DFT results

Compound & Symmetry & System & Method & Result \\
\hline
MgMnRuGa & F-43m & 99Ru Mössbauer spectrum & DFT-r2SCAN & isomer shift against Ru metal (Ru) -0.44 mm/s; quadrupole coupling (Ru) -0.03 mm/s; field gradient Vzz (Ru) -0.33 ×10²¹ V/m²; field gradient's asymmetry (Ru) 0.00 \\
cubic YAgAuZn & F-43m, cubic & - & DFT-r2SCAN & unscreened plasma energy of free electrons 5.83 eV; lowest plasmon 11.97 eV; plasmonic quality −ε1/ε2 at 633 nm 1.4; sunlight absorbed by an opaque piece 29 %; daylight through a 10 nm film 49 %; mean interband ε2 from 800 to 2500 nm 37 \\
La2Rh4Sn3Bi & P-4m2 & - & DFT-r2SCAN & electrons per atom (filled shells, La 5d) 2.0; band centre from the Fermi level (filled shells, La 5d) -2.36 eV; electrons per atom (filled shells, La 4f) 0.2; band centre from the Fermi level (filled shells, La 4f) -1.65 eV; electrons per atom (filled shells, Rh 4d) 8.5; band centre from the Fermi level (filled shells, Rh 4d) -2.45 eV \\
tetragonal Cs2MgH4 & I4/mmm, tetragonal & - & DFT-r2SCAN & shear modulus 12.1 GPa; Young's modulus 29.3 GPa; Poisson ratio 0.22; density 3.57 g/cm³; hydrostatic bulk modulus 17.0 GPa; universal anisotropy index 1.7 \\
monoclinic Bi2MgCoO6 & P2_1/c, monoclinic & - & r2SCAN+U & states at the Fermi level per eV per atom of its element (Bi 6s) 0.28; states at the Fermi level per eV per atom of its element (Bi 6p) 0.025; states at the Fermi level per eV per atom of its element (Co 3d) 0.40; states at the Fermi level per eV per atom of its element (O 2p) 0.38 \\
rhombohedral Na6IrO6 & R-3, rhombohedral & - & DFT-r2SCAN & electrons per atom (filled shells, Ir 5d) 6.1; band centre from the valence band top (filled shells, Ir 5d) -4.68 eV; electrons per atom (filled shells, O 2p) 5.1; band centre from the valence band top (filled shells, O 2p) -2.12 eV \\
cubic V6GeSi & Pm-3, cubic & - & DFT-r2SCAN & mean Bader charge (V) 0.48 e; mean Bader charge (Ge) -1.44 e; mean Bader charge (Si) -1.44 e \\
orthorhombic V5Ru6Zn & Cmmm, orthorhombic & - & DFT-r2SCAN & mean Bader basin volume (V) 9.2 Å³; mean Bader basin volume (Ru) 17.2 Å³; mean Bader basin volume (Zn) 10.6 Å³ \\